HSE06+SOC gives Mg2CoH5 in P4/nmm a Seebeck coefficient α at 900 K without doping of -344 uV/K.